Cd₂MgTe₆Zn₃ (space group P3m1) by HSE => density 5.266 g/cm³, mean distance to the nearest neighbour 2.711 Å, lattice constant a 4.465 Å, lattice constant c 22.12 Å, mean distance from the Cd site to its 4 nearest neighbours 2.804 Å
AlC₂Fe₆Sn (space group Fm-3m) by r²SCAN => density 7.388 g/cm³, mean distance to the nearest neighbour 2.080 Å, lattice constant a 7.685 Å, mean distance from the Fe site to its 2 nearest neighbours 1.921 Å
W4IrRhAl6 (space group P-3m1) by r²SCAN => density 11.50 g/cm³, mean distance to the nearest neighbour 2.535 Å, lattice constant a 5.064 Å, lattice constant c 7.750 Å, mean distance from the W site to its 16 nearest neighbours 2.938 Å
Ba3Tl2P4 (space group C2/c) by r²SCAN => density 5.603 g/cm³, mean distance to the nearest neighbour 2.819 Å, lattice constant a 14.08 Å, lattice constant b 11.03 Å, lattice constant c 7.210 Å, β of the conventional cell 90.62 °
AgCoRu₅ (space group R3m) by GGA-PBEsol => density 11.84 g/cm³, mean distance to the nearest neighbour 2.592 Å, lattice constant a 2.667 Å, lattice constant c 45.92 Å, mean distance from the Ru site to its 12 nearest neighbours 2.662 Å
Ag₂Cl₆Re (space group Fm-3m) by r²SCAN => density 4.836 g/cm³, mean distance to the nearest neighbour 2.565 Å, lattice constant a 9.451 Å, mean distance from the Ag site to its 12 nearest neighbours 3.342 Å
Al₂As₃In₄P₃ (space group P3m1) by r²SCAN => density 4.570 g/cm³, mean distance to the nearest neighbour 2.506 Å, lattice constant a 4.129 Å, lattice constant c 20.45 Å, mean distance from the P site to its 4 nearest neighbours 2.530 Å
Sr2Au3Ag4 (space group Fmmm) by GGA-PBEsol => density 10.55 g/cm³, mean distance to the nearest neighbour 2.848 Å, lattice constant a 5.497 Å, lattice constant b 9.629 Å, lattice constant c 14.24 Å, mean distance from the Au site to its 8 nearest neighbours 2.844 Å